DFT results

r2SCAN shifted to the HSE06 gap run on Ba4AgF10 in R-3m finished: theoretical optical absorption onset relative to E_g = 0.34 eV, direct absorption edge (α = 10 μm⁻¹) = 5.78 eV, α_direct at λ = 589 nm = 5.7 per μm, ideal PCE at 0.5 μm absorber thickness (direct transitions only) = 17.3 %
r2SCAN+rVV10 shifted to the HSE06 gap run on Cs2Pr2ThTe6 in C2/m (remark: 4f levels left out) finished: theoretical optical absorption onset relative to E_g = 0.54 eV, direct absorption edge (α = 10 μm⁻¹) = 2.68 eV, α_direct at λ = 589 nm = 0.00 per μm, ideal PCE at 0.5 μm absorber thickness (direct transitions only) = 8.8 %
r2SCAN+rVV10 shifted to the HSE06 gap run on Na2AgPaSe4 in P2/m finished: theoretical optical absorption onset relative to E_g = 0.21 eV, direct absorption edge (α = 10 μm⁻¹) = 1.90 eV, α_direct at λ = 589 nm = 17 per μm, ideal PCE at 0.5 μm absorber thickness (direct transitions only) = 28.3 %
r2SCAN shifted to the HSE06 gap run on Cu3VTeS3 in R3m finished: theoretical optical absorption onset relative to E_g = 0.51 eV, direct absorption edge (α = 10 μm⁻¹) = 2.36 eV, α_direct at λ = 589 nm = 0.30 per μm, ideal PCE at 0.5 μm absorber thickness (direct transitions only) = 14.5 %
r2SCAN+rVV10 shifted to the HSE06 gap run on Fr2NbIBr5 in I4mm finished: theoretical optical absorption onset relative to E_g = 0.34 eV, direct absorption edge (α = 10 μm⁻¹) = 1.63 eV, α_direct at λ = 589 nm = 0.00 per μm, ideal PCE at 0.5 μm absorber thickness (direct transitions only) = 11.3 %
r2SCAN+rVV10 shifted to the HSE06 gap run on Ca2SbF in Cmce finished: theoretical optical absorption onset relative to E_g = 0.24 eV, direct absorption edge (α = 10 μm⁻¹) = 2.59 eV, α_direct at λ = 589 nm = 3.4 per μm, ideal PCE at 0.5 μm absorber thickness (direct transitions only) = 23.0 %
r2SCAN+U shifted to the HSE06 gap run on CuV3(PO4)4 in Pm finished: theoretical optical absorption onset relative to E_g = 0.20 eV, direct absorption edge (α = 10 μm⁻¹) = 1.92 eV, α_direct at λ = 589 nm = 16 per μm, ideal PCE at 0.5 μm absorber thickness (direct transitions only) = 23.0 %
r2SCAN shifted to the HSE06 gap + SOC run on KTlBr2 in P4/mmm finished: theoretical optical absorption onset relative to E_g = 0.05 eV, direct absorption edge (α = 10 μm⁻¹) = 3.58 eV, α_direct at λ = 589 nm = 0.00 per μm, ideal PCE at 0.5 μm absorber thickness (direct transitions only) = 8.4 %